First-principles data

r²SCAN predicts that CaRuIrAs2 (I-4m2) has an electronic density of states at the Fermi level N(EF) of 0.37 per eV per atom. r²SCAN gives Hf4Au2CN (P-3m1) a reflectivity for light of wavelength 450 nm of 48 %, a reflectivity for light of wavelength 550 nm of 44 %, a reflectivity for light of wavelength 633 nm of 51 % and a reflectivity for light of wavelength 650 nm of 52 %. HSE06 gives Rb2Pt(H2O2)(CN)4 (C2/c) a calculated min. direct gap of 2.59 eV, a calculated electronic band gap Eg with SOC included of 2.43 eV and a calculated minimum direct band gap with spin-orbit coupling of 2.43 eV. r2SCAN+U+rVV10 gives Tl3Mn2GeCl9 (P-3m1) a ⟨V_Bader⟩(Tl) of 32.0 Å3, a ⟨V_Bader⟩(Mn) of 10.7 Å3, a ⟨V_Bader⟩(Ge) of 14.8 Å3 and a ⟨V_Bader⟩(Cl) of 28.2 Å3. r²SCAN predicts that InNbO4 (Pnc2) has a splitting of the top two valence bands of 0.15 eV. r2SCAN+rVV10 gives C24H32N10NiO10 (P-1) a ⟨V_Bader⟩(Ni) of 9.2 Å3, a ⟨V_Bader⟩(C) of 9.2 Å3, a ⟨V_Bader⟩(O) of 17.7 Å3, a ⟨V_Bader⟩(N) of 13.7 Å3 and a ⟨V_Bader⟩(H) of 4.0 Å3. r²SCAN predicts that MgTi2FeIr2Al2 (P-4m2) has a largest spin magnetic moment in an atom-centered sphere of 2.23 Bohr magnetons. r²SCAN gives LiAc2TcO6 (P21/c) an oxygen 2p occupation number per atom of 4.8 and an occupied O 2p band center relative to the valence band maximum of -3.45 eV. r²SCAN predicts that Li4Ge3SiO10 (P1) has a r2SCAN Eg w/o SOC of 4.60 eV. r²SCAN predicts that WRuB (Pnma) has a W 5d PDOS at EF (states/eV/W atom) of 0.55, a Ru 4d PDOS at EF (states/eV/Ru atom) of 0.53 and a B 2p PDOS at EF (states/eV/B atom) of 0.12. r²SCAN predicts that RhIr2Pt2 (C2/m) (remark: metallic, and in good metals electrons carry most of the heat) has a K/G of 2.03, a compressional wave velocity of 5.11 km s⁻¹, a shear sound velocity of 2.78 km s⁻¹, a vm of 3.10 km s⁻¹, a T_Debye of 379 K and a κ_min of 1.0 W/m·K. r2SCAN+rVV10 predicts that BaZnBiAs (I4/mmm) has a λ_dip (reflectance) of 550 nm and a R_min at the reflectivity dip of 26 %. r²SCAN predicts that GaSbO3 (Cc) has a splitting of the top two valence bands of 0.54 eV. HSE06 gives stannite Cu2MnSnSe4 (I-42m) a calculated band gap of 0.86 eV. Experimentally, Cu2MnSnSe4 (kesterite, I-4) has a band gap of 0.88 eV (direct). r2SCAN+rVV10 predicts that CsBiSnCl6 (P312) has a V/N of 37.0 Å3/atom. r²SCAN gives Mn2TiSe4 (Cm) a plasma frequency of 0.60 eV, a Fermi velocity vF (rms) of 1.92 ×10⁵ m/s, a bulk resistivity × electron mean free path of 296 ×10⁻¹⁶ Ω m², a ħω_p,min of 0.40 eV, a largest principal value of ωp of 0.87 eV and a ρ × λ (best axis) of 159 ×10⁻¹⁶ Ω m².